formula  space group  method  remark  bulk elastic modulus [GPa]
Al2In2NP2As  Pm  GGA-PBEsol  -  82
VWIrCu  Pmmm  GGA-PBEsol  -  276
WMoSi2  P-6m2  GGA-PBEsol  -  223
HfTiMoCu  P4mm  GGA-PBEsol  -  152
L12 zirconium trialuminide  Pm-3m  GGA-PBEsol  -  109
CsLiCdTeSe  C222_1  GGA-PBEsol  -  22
ZrTi2Ru  P4/mmm  PET-OMat-S (machine-learned potential)  -  131
CoAsTe  Pmn2_1  r2SCAN meta-GGA  -  114
Ti2HfBi  P4/mmm  HSE12s  -  121
nickel diantimonide  Fm-3m  HSE06 hybrid DFT  -  95
Ta3Ir2NiZnAl2  Amm2  MACE-MPA-0 (machine-learned potential)  -  203
Sr2TeBr2  R-3m  rev-vdW-DF2  -  18
Sc2CuAl3  R-3m  GGA-PBEsol  -  99
InGaTe5  I-4  GGA-PBEsol  -  21
Cs2NaAuO  P4/mmm  GGA-PBEsol  -  20
Ti5Ga  Cmmm  SevenNet-0 (machine-learned potential)  doubtful: it relaxed to a cell whose proportions differ from the given one's by over 8%  116
InGaBAs3  Imm2  GGA-PBEsol  -  77
Hg5Se4Te  R3m  Stillinger-Weber (force field)  -  49
SrMg5  P6/mmm  MACE-MPA-0 (machine-learned potential)  -  27
TaNiGa  F-43m  GGA-PBEsol  -  184
SrCaCd2  Amm2  GGA-PBEsol  -  28
HfTa3Pt8  Immm  MACE-MPA-0 (machine-learned potential)  -  240
Sr2La2NaLiS2Se4  Amm2  PET-OMat-S (machine-learned potential)  -  39
MgCdSn2O6  Pm  GGA-PBEsol  -  108
NiSnIn  Imma  SevenNet-0 (machine-learned potential)  -  87
Sr4Mg2SbAs3  Cm  GGA-PBEsol  -  41
BaBi2Te4  R-3m  DFT-LDA  -  42
RuIrGe2  Pmc2_1  SevenNet-l3i5 (machine-learned potential)  -  190
HfTiV4Mn6  I4/mmm  GGA-PBEsol  -  226
Zr3TiN2  Amm2  GGA-PBEsol  -  192
CaLaRhCu  Amm2  r2SCAN meta-GGA  -  57
TiNbAl  P6_3/mmc  MACE-MPA-0 (machine-learned potential)  -  164